DFT results

With HSE06, we obtain for an oxygen substitutional on nitrogen neighboring an interstitial hydrogen atom in hexagonal BN (at the measured lattice, charge +1, spin 1/2, about Cs symmetry, nucleus: B with 1 H at 1.35 Å, 2 N at 1.45 Å and 1 O at 1.55 Å, 1.35 Å from the atom with the most spin) a quadrupole coupling eQVzz/h of ¹¹B of -2.16 MHz, a field-gradient asymmetry η of 0.68, a net spin on the atom (in its Voronoi cell) of 0.053 electrons, a net s spin on the atom (in its PAW sphere) of 0.004 electrons and a net p spin on the atom (in its PAW sphere) of 0.063 electrons.